DFT results

Task: estimate the Boltzmann equation in r2SCAN, with P's mass set to 74.9 result for RaMn2P2 (I4/mmm) (temperature: 300, mass of: P, mass: 74.9) (remark: without scattering by spins).
Answer: phonon thermal conductivity along the b axis at T = 300 K from r²SCAN Boltzmann transport calculations with the mass of one atomic species modified 5.67 W/(m·K) and κph ∥ c (300 K, phonon BTE, DFT-r2SCAN, modified mass for one element) 2.89 W/(m·K)

Q: What does Boltzmann equation in r2SCAN, with Sr's mass set to 300 give for O6Pd3Sr (Cmmm) (temperature: 300, mass of: Sr, mass: 300.0) (remark: without scattering by electrons)?
A: The phonon thermal conductivity along the b axis at T = 300 K from r²SCAN Boltzmann transport calculations with the mass of one atomic species modified is 25.13 W/(m·K) and the κph ∥ c (300 K, phonon BTE, DFT-r2SCAN, modified mass for one element) is 36.91 W/(m·K).

Task: estimate the Boltzmann equation in r2SCAN, with Li's mass set to 1 result for tavorite lithium manganese hydroxyphosphate (temperature: 300, mass of: Li, mass: 1.0) (remark: without scattering by spins).
Answer: phonon thermal conductivity along the b axis at T = 300 K from r²SCAN Boltzmann transport calculations with the mass of one atomic species modified 7.37 W/(m·K) and κph ∥ c (300 K, phonon BTE, DFT-r2SCAN, modified mass for one element) 6.30 W/(m·K)

Task: estimate the Boltzmann equation in r2SCAN+rVV10, with Hg's mass set to 112.4 result for HgGaSbTe (R3m) (temperature: 300, mass of: Hg, mass: 112.4) (remark: without scattering by electrons).
Answer: phonon thermal conductivity along the b axis at T = 300 K from r²SCAN Boltzmann transport calculations with the mass of one atomic species modified 2.42 W/(m·K) and κph ∥ c (300 K, phonon BTE, DFT-r2SCAN, modified mass for one element) 1.67 W/(m·K)

Task: estimate the Boltzmann equation in r2SCAN, with Te's mass set to 183.8 result for NiTeO4 (P2/c) (temperature: 300, mass of: Te, mass: 183.8) (remark: without scattering by spins).
Answer: phonon thermal conductivity along the b axis at T = 300 K from r²SCAN Boltzmann transport calculations with the mass of one atomic species modified 11.49 W/(m·K) and κph ∥ c (300 K, phonon BTE, DFT-r2SCAN, modified mass for one element) 16.11 W/(m·K)

Q: What does Boltzmann equation in r2SCAN, with O's mass set to 1 give for Y4Al2O (I4/mmm) (temperature: 300, grain: 20, mass of: O, mass: 1.0) (remark: without scattering by electrons; metallic, and in good metals electrons carry most of the heat; the lattice part leaves out scattering by electrons, so may be too high)?
A: The phonon thermal conductivity along the b axis at T = 300 K from r²SCAN Boltzmann transport calculations with the mass of one atomic species modified is 4.49 W/(m·K), the κph ∥ c (300 K, phonon BTE, DFT-r2SCAN, modified mass for one element) is 1.67 W/(m·K) and the direction-averaged κL (20 nm grains, 300 K, r²SCAN phonon BTE, one element's mass changed) is 1.39 W/(m·K).

Task: estimate the Boltzmann equation in r2SCAN+rVV10, with P's mass set to 119 result for BaP2Sn2 (R-3m) (temperature: 300, mass of: P, mass: 119.0) (remark: without scattering by electrons).
Answer: phonon thermal conductivity along the b axis at T = 300 K from r²SCAN Boltzmann transport calculations with the mass of one atomic species modified 4.31 W/(m·K) and κph ∥ c (300 K, phonon BTE, DFT-r2SCAN, modified mass for one element) 2.68 W/(m·K)

Task: estimate the Boltzmann equation in r2SCAN, with Ga's mass set to 114.8 result for Ga2Pd (Fm-3m) (temperature: 300, mass of: Ga, mass: 114.8) (remark: without scattering by electrons; metallic, and in good metals electrons carry most of the heat; the lattice part leaves out scattering by electrons, so may be too high).
Answer: phonon thermal conductivity along the b axis at T = 300 K from r²SCAN Boltzmann transport calculations with the mass of one atomic species modified 1.53 W/(m·K) and κph ∥ c (300 K, phonon BTE, DFT-r2SCAN, modified mass for one element) 1.53 W/(m·K)

Task: estimate the Boltzmann equation in r2SCAN, with As's mass set to 150 result for HfAsTe (Immm) (temperature: 300, mass of: As, mass: 150.0) (remark: without scattering by electrons; metallic, and in good metals electrons carry most of the heat; the lattice part leaves out scattering by electrons, so may be too high).
Answer: phonon thermal conductivity along the b axis at T = 300 K from r²SCAN Boltzmann transport calculations with the mass of one atomic species modified 12.37 W/(m·K) and κph ∥ c (300 K, phonon BTE, DFT-r2SCAN, modified mass for one element) 9.59 W/(m·K)

Q: What does Boltzmann equation in r2SCAN, with Ba's mass set to 40.1 give for barium manganese arsenide (P-3m1) (temperature: 300, mass of: Ba, mass: 40.1) (remark: without scattering by spins)?
A: The phonon thermal conductivity along the b axis at T = 300 K from r²SCAN Boltzmann transport calculations with the mass of one atomic species modified is 7.80 W/(m·K) and the κph ∥ c (300 K, phonon BTE, DFT-r2SCAN, modified mass for one element) is 5.60 W/(m·K).

Task: estimate the Boltzmann equation in r2SCAN+rVV10, with Ga's mass set to 2 result for GaNdTe2 (R-3m) (temperature: 300, mass of: Ga, mass: 2.0) (remark: without scattering by electrons).
Answer: phonon thermal conductivity along the b axis at T = 300 K from r²SCAN Boltzmann transport calculations with the mass of one atomic species modified 2.70 W/(m·K) and κph ∥ c (300 K, phonon BTE, DFT-r2SCAN, modified mass for one element) 2.03 W/(m·K)

Task: estimate the Boltzmann equation in r2SCAN, with Hf's mass set to 47.9 result for HfInNTi (P-3m1) (temperature: 300, mass of: Hf, mass: 47.9) (remark: without scattering by electrons; metallic, and in good metals electrons carry most of the heat; the lattice part leaves out scattering by electrons, so may be too high).
Answer: phonon thermal conductivity along the b axis at T = 300 K from r²SCAN Boltzmann transport calculations with the mass of one atomic species modified 20.36 W/(m·K) and κph ∥ c (300 K, phonon BTE, DFT-r2SCAN, modified mass for one element) 7.77 W/(m·K)

Task: estimate the Boltzmann equation in r2SCAN, with Na's mass set to 133 result for I12La6NaOs (R-3) (temperature: 300, mass of: Na, mass: 133.0) (remark: without scattering by spins).
Answer: phonon thermal conductivity along the b axis at T = 300 K from r²SCAN Boltzmann transport calculations with the mass of one atomic species modified 0.46 W/(m·K) and κph ∥ c (300 K, phonon BTE, DFT-r2SCAN, modified mass for one element) 0.44 W/(m·K)

Q: What does Boltzmann equation in r2SCAN+rVV10, with Li's mass set to 108 give for I8LiMn3 (R-3m) (temperature: 300, mass of: Li, mass: 108.0) (remark: without scattering by electrons or spins; metallic, and in good metals electrons carry most of the heat; the lattice part leaves out scattering by electrons, so may be too high)?
A: The phonon thermal conductivity along the b axis at T = 300 K from r²SCAN Boltzmann transport calculations with the mass of one atomic species modified is 1.08 W/(m·K) and the κph ∥ c (300 K, phonon BTE, DFT-r2SCAN, modified mass for one element) is 0.37 W/(m·K).

Q: What does Boltzmann equation in r2SCAN, with Zr's mass set to 178.5 give for P2SrZr (R-3m) (temperature: 300, mass of: Zr, mass: 178.5) (remark: without scattering by electrons; metallic, and in good metals electrons carry most of the heat; the lattice part leaves out scattering by electrons, so may be too high)?
A: The phonon thermal conductivity along the b axis at T = 300 K from r²SCAN Boltzmann transport calculations with the mass of one atomic species modified is 7.04 W/(m·K) and the κph ∥ c (300 K, phonon BTE, DFT-r2SCAN, modified mass for one element) is 5.24 W/(m·K).

Q: What does Boltzmann equation in r2SCAN+rVV10, with Co's mass set to 112.4 give for CoGa2S4 (I-4) (temperature: 300, mass of: Co, mass: 112.4) (remark: without scattering by spins)?
A: The phonon thermal conductivity along the b axis at T = 300 K from r²SCAN Boltzmann transport calculations with the mass of one atomic species modified is 15.28 W/(m·K) and the κph ∥ c (300 K, phonon BTE, DFT-r2SCAN, modified mass for one element) is 18.22 W/(m·K).

Q: What does Boltzmann equation in r2SCAN, with S's mass set to 79 give for Ba3Cr2S6 (R-3c) (temperature: 300, mass of: S, mass: 79.0) (remark: without scattering by spins)?
A: The phonon thermal conductivity along the b axis at T = 300 K from r²SCAN Boltzmann transport calculations with the mass of one atomic species modified is 1.43 W/(m·K) and the κph ∥ c (300 K, phonon BTE, DFT-r2SCAN, modified mass for one element) is 1.95 W/(m·K).

Q: What does Boltzmann equation in r2SCAN, with Sb's mass set to 180.9 give for MnSbO4 (P21/c) (temperature: 300, mass of: Sb, mass: 180.9) (remark: without scattering by spins)?
A: The phonon thermal conductivity along the b axis at T = 300 K from r²SCAN Boltzmann transport calculations with the mass of one atomic species modified is 15.18 W/(m·K) and the κph ∥ c (300 K, phonon BTE, DFT-r2SCAN, modified mass for one element) is 16.55 W/(m·K).

Q: What does Boltzmann equation in r2SCAN, with Sn's mass set to 47.9 give for ilmenite-type MnSnO3 (R-3) (temperature: 300, mass of: Sn, mass: 47.9) (remark: without scattering by spins)?
A: The phonon thermal conductivity along the b axis at T = 300 K from r²SCAN Boltzmann transport calculations with the mass of one atomic species modified is 8.69 W/(m·K) and the κph ∥ c (300 K, phonon BTE, DFT-r2SCAN, modified mass for one element) is 6.17 W/(m·K).

Q: What does Boltzmann equation in r2SCAN, with Mo's mass set to 183.8 give for MoN2Y (Pnma) (temperature: 300, mass of: Mo, mass: 183.8) (remark: without scattering by electrons; metallic, and in good metals electrons carry most of the heat; the lattice part leaves out scattering by electrons, so may be too high)?
A: The phonon thermal conductivity along the b axis at T = 300 K from r²SCAN Boltzmann transport calculations with the mass of one atomic species modified is 29.11 W/(m·K) and the κph ∥ c (300 K, phonon BTE, DFT-r2SCAN, modified mass for one element) is 13.87 W/(m·K).

Q: What does Boltzmann equation in r2SCAN, with Ba's mass set to 226 give for Ba3Cr2Se6 (R-3c) (temperature: 300, mass of: Ba, mass: 226.0) (remark: without scattering by spins)?
A: The phonon thermal conductivity along the b axis at T = 300 K from r²SCAN Boltzmann transport calculations with the mass of one atomic species modified is 0.98 W/(m·K) and the κph ∥ c (300 K, phonon BTE, DFT-r2SCAN, modified mass for one element) is 1.40 W/(m·K).

Task: estimate the Boltzmann equation in r2SCAN, with N's mass set to 56 result for Hf2InN (P63/mmc) (temperature: 300, mass of: N, mass: 56.0) (remark: without scattering by electrons; metallic, and in good metals electrons carry most of the heat; the lattice part leaves out scattering by electrons, so may be too high).
Answer: phonon thermal conductivity along the b axis at T = 300 K from r²SCAN Boltzmann transport calculations with the mass of one atomic species modified 16.19 W/(m·K) and κph ∥ c (300 K, phonon BTE, DFT-r2SCAN, modified mass for one element) 8.68 W/(m·K)

Task: estimate the Boltzmann equation in r2SCAN, with Sb's mass set to 58.9 result for CoLiO4Sb (Imma) (temperature: 300, mass of: Sb, mass: 58.9) (remark: without scattering by spins).
Answer: phonon thermal conductivity along the b axis at T = 300 K from r²SCAN Boltzmann transport calculations with the mass of one atomic species modified 14.24 W/(m·K) and κph ∥ c (300 K, phonon BTE, DFT-r2SCAN, modified mass for one element) 9.70 W/(m·K)

Q: What does Boltzmann equation in r2SCAN, with S's mass set to 96 give for AlEr2S (Cmcm) (temperature: 300, mass of: S, mass: 96.0) (remark: without scattering by electrons; metallic, and in good metals electrons carry most of the heat; the lattice part leaves out scattering by electrons, so may be too high)?
A: The phonon thermal conductivity along the b axis at T = 300 K from r²SCAN Boltzmann transport calculations with the mass of one atomic species modified is 4.25 W/(m·K) and the κph ∥ c (300 K, phonon BTE, DFT-r2SCAN, modified mass for one element) is 7.35 W/(m·K).